Simulation summary

ordered InTe₀.₅S₀.₅, neutral tellurium-site vacancy (VTe) in a sheet, periodic cell with 36 atoms; DFT (r2SCAN); thickness d from the bottommost to the topmost atom 5.438 angstrom; mean outward relaxation of the nearest neighbours around the defect -0.376 angstrom; maximum atomic displacement in the host lattice 0.444 angstrom
CaPtH₄, (001) film, about 10 Å thick, orientation given in the ordered crystal's axes, with bromine in place of the outermost hydrogen; DFT-PBEsol; thickness d from the bottommost to the topmost atom 11.68 angstrom; nearest-neighbour separation between a substitutional atom and the host film 2.664 angstrom
NiTa₂S₆, neutral sulfur-site vacancy (VS) (next to 1 Ni) in a sheet, periodic cell with 27 atoms; DFT (r2SCAN); thickness d from the bottommost to the topmost atom 3.662 angstrom; maximum atomic displacement in the host lattice 0.505 angstrom
SiP (silicon phosphide), neutral phosphorus antisite on the silicon site (PSi) in a sheet, periodic cell with 64 atoms; DFT (r2SCAN); thickness d from the bottommost to the topmost atom 4.318 angstrom; mean outward relaxation of the nearest neighbours around the defect -0.017 angstrom; maximum atomic displacement in the host lattice 0.042 angstrom